DFT results

When Zr_Mo in 2H-molybdenum diselenide is calculated with DD-RSH-CAM, the zero-phonon line for electron capture in charge state -1 is 0.70 eV, the E_rel (e⁻ capture at q = -1) is 0.02 eV, the photoluminescence peak energy for radiative recombination of a conduction-band electron with the defect in charge state -1 is 0.69 eV and the emission linewidth at 300 K for electron capture by the -1 charge state is 0.07 eV.
When an In atom (neighbours O at 2.13, 2.17, 2.19, 2.20 and 2.26 Å; H at 1.97 Å; nearest metal Zn at 3.14 Å; 1.97 Å from the defect) at an O vacancy holding one H (charge +1; as H on metal; the missing O was bonded to 3 In and 1 Ga; nearest metals In at 2.1 Å, In at 2.2 Å, Ga at 2.3 Å, In at 2.3 Å and Ga at 3.3 Å) in a-InGaZnO₄ is calculated with r²SCAN ΔSCF (remark: not checked against measurements; a learned potential made the glass; without the cell's charged background, about 0.2 eV higher per unit of positive charge), the In 3d core-level shift (CLS) from the mean In binding energy in the pristine film is 0.07 eV.
We ran DFT (r2SCAN) on one additional H atom incorporated in an amorphous Ru₅₀Ta₅₀ matrix (mean over cells, without zero-point energy) (remark: this method missed its lab check on diffusion barriers; a learned potential made the glass) and found that its absorption energy per atom at the most stable site relative to H₂ gas is -0.34 eV.
When one Pd atom on an ideal, vacancy-free GaS ML membrane (freestanding) is calculated with rev-vdW-DF2 on r²SCAN+rVV10 geometries (remark: not checked against measurements), the penetration barrier through the sheet from the most stable site is 1.50 eV.
We ran r²SCAN + Landauer transport on Mg on the Si site at the Σ11 (113)[1-10] symmetric tilt grain boundary of fluorite-structured CoSi₂ (1.07 solute atoms per nm²) (remark: this method missed its lab check on pure metals' clean boundaries; may not be converged) and found that its solute contribution to the specific grain boundary resistance is -0.35 fΩ m², its Sharvin-corrected specific resistance is 1.63 fΩ m², its R̄ is 56.7 % and its Landauer conductance divided by cross-sectional area is 0.3473 ×10¹⁵ S/m².
We ran HSE06-D3//r²SCAN+rVV10 on Pt(PF₃)₄ on hydroxylated α-cristobalite SiO₂(101) with 4.9 Q3 silanols per nm² (coverage 0.61 per nm², intact) (remark: the same calculation in r2SCAN+rVV10 missed its lab check) and found that its adsorption energy, defined as E(adsorbate/surface) − E(surface) − E(free adsorbate) is -0.72 eV.
We ran BEEF-vdW on rescaled rev-vdW-DF2 geometries on one hafnium atom incorporated on the molybdenum sublattice of Mo₃Si at 0.6 Å below the silicon-terminated (110) face (remark: the same calculation in rev-vdW-DF2 missed its lab check on pure metals) and found that its E_f(Hf_Mo) with respect to solid Hf and Mo is -1.05 eV and its solute segregation energy (zero at the corresponding site 4.1 Å deep, negative where this site is more stable) is -0.97 eV.
When the gas-phase reaction Ni(CO)3(NCMe) → Ni(CO)2(NCMe) + CO (NCMe: acetonitrile) is calculated with r²SCAN-D4//PBE0-D3(BJ) (remark: this method missed its lab check), the BDE at 298 K is 126.3 kJ mol⁻¹.